Calculated properties

formula; symmetry; system; functional; remark; result
diamond cubic Si; Fd-3m, no. 227; F–C defect pair (F(i)–C(i)), M_tot = 1 μ_B at q = 0, M_tot = 0 μ_B at q = -1; DD-r2SCAN + one-dimensional multiphonon theory with HSE06 coupling; "other routes probably dominate; such values missed their lab check badly, and real capture can be far faster"; direct multiphonon capture cross-section at 300 K (electron capture at charge 0) 6.6e-17 cm²
amorphous In-Ga-Zn-O (In:Ga:Zn = 4:1:1); -; "O atom (of a hydroxyl; neighbours Ga at 1.93 Å (which has 5 O), In at 2.25 Å (6 O); H at 0.971 Å; 0.97 Å from the defect) at interstitial H (charge +1; as a hydroxyl; nearest metals Ga at 2.3 Å, Ga at 2.6 Å, In at 2.7 Å, Zn at 3.2 Å and In at 3.2 Å), broadening of 1 eV, energy axis shifted so the ZnO peak matches experiment"; r2SCAN with half a core hole; "such values missed their lab check; a learned potential made the glass"; "onset of the O K-edge absorption (where the cross-section reaches 0.25 Mb) 534.29 eV; centroid of the O K-edge absorption (over 528 to 548 eV) 540.26 eV; peak energy of the O K-edge absorption (1st of 2 peaks) 536.6 eV; peak energy of the O K-edge absorption (2nd of 2 peaks) 539.8 eV"
gaseous GeMe3(dmae); -; name: (2-dimethylaminoethoxy)trimethylgermane; G0W0@ωB97X-D3(BJ)//ωB97X-D3(BJ); not checked against measurements; "binding energy of occupied level 17 (counted from the highest, with levels of like energy grouped) 20.9 eV; binding energy of occupied level 18 (counted from the highest, with levels of like energy grouped) 21.9 eV; binding energy of occupied level 19 (counted from the highest, with levels of like energy grouped) 22.8 eV; binding energy of occupied level 20 (counted from the highest, with levels of like energy grouped) 22.9 eV; binding energy of occupied level 21 (counted from the highest, with levels of like energy grouped) 23.6 eV; binding energy of occupied level 22 (counted from the highest, with levels of like energy grouped) 28.5 eV"
atomic N adsorbate on the CoSi (100) facet terminated by both Co and Si; -; 1.3 N/nm², most stable site; rev-vdW-DF2; -; "height of N above the clean surface's top atoms 0.55 Å; distance from N to the nearest Si 1.72 Å; distance from N to the nearest Co 2.05 Å; Bader charge of N -1.82 e"